Simulation summary

Crystal, Space group, Functional, Remark, Formation enthalpy [eV atom⁻¹]
Ag4Ge2S2Te3Se, P1, DFT-LDA, -, -0.1
Hf2ZrTiS4Se4, P1, SCAN+rVV10, -, -1.6
monoclinic CdHgSe₂, "Cm, monoclinic", HSE06 hybrid DFT, -, -0.5
monoclinic Sr₄MgCdP₂As₂, "Pm, monoclinic", r2SCAN meta-GGA, -, -1.1
orthorhombic NbRuN₂, "Pmc2₁, orthorhombic", r2SCAN meta-GGA, -, -0.4
SrCdSn, P63mc, PET-OMat-S (machine-learned potential), -, -0.6
trigonal Sr₃OS₂, "P3̄m1, trigonal", DFT (PBEsol), -, -2.3
monoclinic Ti₂H, "C2/m, monoclinic", PET-OMAD-S (machine-learned potential), -, -0.3
HfNb2S6, P-31m, r2SCAN meta-GGA, doubtful: it includes the strain energy of another functional's geometry, -1.3
tetragonal PtAu₂In, "P4/mmm, tetragonal", r2SCAN meta-GGA, -, -0.2
tetragonal SrAg₂Sn₂, "I4/mmm, tetragonal", DFT (PBEsol), -, -0.4
Cs2SI2Cl2Br2, Fmmm, WC, doubtful: it includes the strain energy of another functional's geometry, -1.0
tetragonal Ga₂SiTe, "I4̄2d, tetragonal", DFT-LDA, -, -0.1
CaNa2S2, P-3m1, mBEEF, doubtful: it includes the strain energy of another functional's geometry, -1.7
tetragonal CaInAlTe₄, "P4/nbm, tetragonal", DFT-LDA, doubtful: it includes the strain energy of another functional's geometry, -0.7
monoclinic Nb₄TaTi₃Si₄, "C2/m, monoclinic", PET-OMat-S (machine-learned potential), -, -0.6
GaAlPN, Pmm2, HSE06 hybrid DFT, doubtful: it includes the strain energy of another functional's geometry, -0.6
monoclinic InWN₃, "P2₁/m, monoclinic", DFT (PBEsol), -, -0.1
rhombohedral Bi₃InS₆, "R3m, rhombohedral", N12, doubtful: it includes the strain energy of another functional's geometry, -0.3
tetragonal Ti₄Zr₃VGe₄, "I4̄2m, tetragonal", PET-MAD-S 1.6 (machine-learned potential), -, -0.5
monoclinic In₅Al₃As₈, "Cm, monoclinic", DFT (PBEsol), -, -0.3
Au2ZnGa2, P-3m1, MS0, -, -0.3
tetragonal CaCuAsN, "P4/nmm, tetragonal", PET-OMat-S (machine-learned potential), -, -0.5
Ta3Ir6CuAu2, Immm, MACE-MPA-0 (machine-learned potential), -, -0.4
rhombohedral Ba₄MgTe₅, "R3̄m, rhombohedral", PET-OMat-S (machine-learned potential), -, -1.6
orthorhombic Cd₂Zn₂SeTe₃, "Pmm2, orthorhombic", r2SCAN meta-GGA, -, -0.6
rhombohedral Cd₂Hg₂ZnS₅, "R3m, rhombohedral", r2SCAN meta-GGA, -, -0.6
cubic Li₃TaSe₄, "P4̄3m, cubic", DFT (PBEsol), -, -1.0
trigonal P₂O₂S, "P3̄m1, trigonal", MACE-MPA-0 (machine-learned potential), doubtful: it relaxed to a cell whose proportions differ from the given one's by over 8%, -0.6
Zn3Ga3Si2TaO14, P321, DFT (PBEsol), -, -2.1
tetragonal AgGa₂AsTe₂, "I4̄m2, tetragonal", r2SCAN meta-GGA, -, -0.3
SnGe3Se3Te, Pm, MS1, doubtful: it includes the strain energy of another functional's geometry, -0.1